First-principles data

According to r2SCAN+rVV10, CuSiTe₂ (C2/m) has a mass per unit volume of 5.45 g/cc, an energy above the convex hull of competing phases of 91 meV per atom, a cohesive energy per atom of 3.50 eV per atom and a total density of states (TDOS) at E_F of 0.16 per eV per atom.
At the r2SCAN+U level, BMoO₃ (P6₃22) shows a mass per unit volume of 4.99 g/cc and an energy above the convex hull of competing phases of 64 meV per atom.
At the r2SCAN level, MoPt2-type Pt₂W shows a mass per unit volume of 20.95 g/cc, an energy above the convex hull of competing phases of -75 meV per atom, a cohesive energy per atom of 6.79 eV per atom and a total density of states (TDOS) at E_F of 0.55 per eV per atom.
At the r2SCAN level, NaPbLaSn(P2S6)2 (P1) shows a mass per unit volume of 3.56 g/cc, an energy above the convex hull of competing phases of 4 meV per atom and a cohesive energy per atom of 3.81 eV per atom.